* bare tungsten(110), reaction SiH2I2 → SiH2I* + I* at a full inhibitor layer of (dimethylamino)trimethylsilane (bound by SiMe3(NMe2) → SiC5H14N* + ½ H2; 2.0 per nm²), less one molecule per cell,, cell footprint 1.48 nm², gas pressure set to 10 Pa: transition-state theory on optB88-vdW//r2SCAN+rVV10 (remark: not checked against measurements; an upper limit; other bonds change too; with estimated vibrations) log10 of the net rate per site in s⁻¹, ignoring competing reactions (250 °C) 4.1, log10 of the net rate per site in s⁻¹, ignoring competing reactions (400 °C) 4.1, log10 of the net rate per site in s⁻¹, ignoring competing reactions (550 °C) 4.0
* gaseous BaCl2, name: barium dichloride: PBE0-D3(BJ)//ωB97X-D3(BJ) (remark: not checked against measurements) vertical ionization energy 9.57 eV, adiabatic ionization energy 8.76 eV, vertical electron affinity 0.89 eV, adiabatic electron affinity 0.98 eV, anion vertical detachment energy 1.04 eV
* 2H-WS2 (space group P63/mmc), Y on W's site: r2SCAN+rVV10 (remark: the spin is unsure) unpaired electrons (charge -2) 1, unpaired electrons (charge -3) 0.0, local moment on the Y atom (charge -2, in its PAW sphere) 0.08 μB
* GaMe3 adsorbed on fluorinated bixbyite In2O3(111), with 10.1 F per nm², coverage 0.56 per nm², reacted: split into GaC2H6 (on F) and CH3 (on In), 1 Ga-C bond opened: ωB97M-V//r2SCAN+rVV10 (remark: not checked against measurements; one of several forms of this termination; other products may be lower) reactive adsorption energy from the gas (negative if exothermic) -2.49 eV